Simulation summary

When a recoiling As atom in InGaAs2 (CuAu-ordered zinc blende structure, bonded to 2 Ga and 2 In, 144-atom cell at 0 K, kicked along [1 -0.47 -0.69], 56° from pointing at a bonded neighbour, on a line that passes 1.2 Å from the In atom 4.8 Å ahead) is calculated with r²SCAN molecular dynamics, the greatest kinetic energy of any other atom (after a recoil of 6.91 eV) is 0.5 eV, the greatest kinetic energy of any other atom (after a recoil of 8.29 eV) is 1.1 eV, the greatest kinetic energy of any other atom (after a recoil of 9.95 eV) is 0.8 eV, the greatest kinetic energy of any other atom (after a recoil of 11.9 eV) is 1.3 eV, the greatest kinetic energy of any other atom (after a recoil of 13.1 eV) is 0.7 eV and the greatest kinetic energy of any other atom (after a recoil of 14.3 eV) is 1.0 eV.